OH-functionalized amorphous SiO₂ at 4.1 OH/nm², etch step (*O)3SiF + CF2(g) → (*O)2SiF-CF2-*O (CF2 inserting into the Si-O back bond), Si centre, initial bonds to F/O/O/O of 1.58/1.60/1.61/1.63 Å, 1.60 Å bond ruptured, surface supercell of 1.45 nm² by transition-state theory on r²SCAN+rVV10 (remark: this method missed its lab check on barriers; one patch of a glass that a learned potential made; one site of one small amorphous model; the reference surface relaxed to a lower form; the surface is metastable, as it has a lower form) -> log₁₀ of the barrier-crossing rate (s⁻¹ per free site) from the gas phase at 25 °C and 1 Torr -6.2, log₁₀ of the barrier-crossing rate (s⁻¹ per free site) from the gas phase at 250 °C and 1 Torr -3.3, log₁₀ of the barrier-crossing rate (s⁻¹ per free site) from the gas phase at 600 °C and 1 Torr -1.6, log10 of the forward rate constant (s⁻¹) at 25 °C, starting from the adsorbed reactant 1.3, log10 of the forward rate constant (s⁻¹) at 250 °C, starting from the adsorbed reactant 5.4